Simulation summary

According to DFT (PBE), PbGa (space group R3̄m) has a crystal density of 8.679 g/cc, an average nearest-neighbor distance ⟨dNN⟩ of 3.246 Å, a cell parameter a of 3.457 Å, a c-axis lattice parameter of 15.36 Å and a shortest distance between lead and a neighbouring atom of 3.246 Å.
According to MEAM (force field), CoNiAl2 (space group Pmmm) has a mean atomic volume of 12 Å³ per atom.